DFT-PBEsol predicts that MgSr2Sb2 (Cmc2_1) has a bulk modulus of 33 GPa. rVV10 predicts that Ti6Te3Se (Amm2) has a bulk modulus of 50 GPa. rVV10 predicts that Hf4S5Te3 (P3m1) has a bulk modulus of 34 GPa. DFT (r2SCAN) predicts that NiTiGe (Pnma) has a bulk modulus of 171 GPa. PET-OMat-S+D3(BJ) (machine-learned potential) predicts that Zn4CdS3Te2 (Imm2) has a bulk modulus of 59 GPa. rVV10 gives SnSeS4 (P2/m) a bulk modulus of 36 GPa. DFT-PBEsol gives Zn2Cd2SeTe3 (Cm) a bulk modulus of 48 GPa. PET-MAD-S 1.6 (machine-learned potential) predicts that GaAl2B2N5 (Cm) has a bulk modulus of 251 GPa.